Computed values

Calculations on tin zinc sulfide (SnZnS2) in R3m (keeping the SnZnSe2 lattice) with HSE06@PBE yield a computed lowest direct bandgap of 1.911 eV.
Calculations on CuPt-ordered GaP0.5As0.5 with DFT-LDA yield a computed lowest direct bandgap of 0.520 eV. Experimentally, GaP0.5As0.5 (alloy, F-43m) has a smallest direct gap of 2.04 eV (polycrystal, 1e+17 carriers per cm³, 300 K, electroreflectance).
With GGA-PBEsol, we obtain for ordered ZnS0.875Se0.125 in P3m1 (pressurized to 20 GPa) a computed lowest direct bandgap of 2.256 eV.
Calculations on the Rb-Sr-Bi compound Rb5Sr2Bi3 in I4/mmm with HSE yield a computed lowest direct bandgap of 0.299 eV.
With DFT-LDA, we obtain for zinc oxide (ZnO) a computed lowest direct bandgap of 0.730 eV. Experiment gives it a band gap of 3.35 eV (300 K).
Calculations on ordered GaSe0.25S0.75 in P3m1 (under biaxial strain of -2.4% in the (0001) plane) with r2SCAN+D3(BJ) yield a computed lowest direct bandgap of 2.603 eV.
With WC, we obtain for ordered Si0.5Sn0.5 in P3m1 a computed lowest direct bandgap of 0.439 eV.
With GW (G₀W₀@LDA), we obtain for gallium aluminum phosphide (Ga2AlP3) in P3m1 (under biaxial strain of +1% in the (0001) plane) a computed lowest direct bandgap of 2.440 eV.